1. Cs2RuBr5Cl (space group I4mm): DFT (PBEsol) (remark: doubtful: the cell and its end members may not have kept one structure) enthalpy of mixing ΔH$_{mix}$ from the Fm-3m end members Cs$_2$RuBr$_6$ and Cs$_2$RuCl$_6$ 2.265 meV/atom
2. RuCs$_2$Br$_2$Cl$_4$ (space group #139): r2SCAN meta-GGA (remark: doubtful: the cell and its end members may not have kept one structure) enthalpy of mixing ΔH$_{mix}$ from the Fm-3m end members Cs$_2$RuBr$_6$ and Cs$_2$RuCl$_6$ -3.583 meV/atom